Simulation summary

Crystal	System	Theory	Result	measured
gallium monoarsenide	biaxial ε$_∥$ = -1.5%, (111) plane	WC	hole effective mass m$_h$* harmonically averaged over directions 0.074 m₀	unstrained GaAs (F-43m): hole mass = 0.45 m_e (valence band mass)
c-boron nitride	biaxial ε$_∥$ = -1%, (110) plane	GGA-PBEsol	hole effective mass m$_h$* harmonically averaged over directions 0.520 m₀; E(ε) − E(0) 4.046 meV atom⁻¹; avg. in-plane stress (+ = tension) -10.70 GPa	-